Calculated properties

Cs<sub>3</sub>H<sub>2</sub>F(001) surface [Immm, no. 71], slab thickness = 6.5 Å by DFT (PBEsol) -> surface energy per unit area 0.25 J m⁻²
Zr2CuZn6, (0001) film, about 11 Å thick (on the ordered crystal's own axes), with Hg for the outermost Zn by N12 -> theoretical band gap 0.00 eV
Ba<sub>4</sub>AuAg<sub>2</sub>(110) surface [C2/m, no. 12], slab thickness = 13.8 Å by r2SCAN meta-GGA -> surface energy per unit area 0.51 J m⁻²
orthorhombic CsMnO4 [Pnma], (001) surface, 4.0 Å film by HSE06 hybrid DFT -> average nearest-neighbor distance 1.833 angstrom, slab thickness between the outermost nuclei 2.385 angstrom, minimum nearest-neighbour distance 1.577 angstrom
ScNi<sub>4</sub>Cu [F-43m, no. 216], neutral antisite copper on the nickel sublattice, supercell of 24 atoms by HSE03 -> density of electronic states g(E) within roughly 0.4 eV on either side of the Fermi level 0.569 states/eV per atom
B<sub>4</sub>PAsSb<sub>2</sub>(11-20) surface [R3m, no. 160], slab thickness = 8.7 Å by vdW-DF2 (remark: doubtful: it includes the strain energy of another functional's geometry) -> surface energy per unit area 0.86 J m⁻²
In4GaAlSb6 [Pmm2], Mg substituting for In (site 2 of 4), 1 in 8 by r2SCAN meta-GGA (remark: doubtful) -> substitution energy -0.55 eV
Ba<sub>8</sub>AuAg<sub>3</sub> [R-3m, no. 166], neutral antisite gold on the silver sublattice, vs. pure elements, 24 atoms/cell by HSE06 hybrid DFT (remark: doubtful: it includes the strain energy of another functional's geometry) -> formation energy -1.15 eV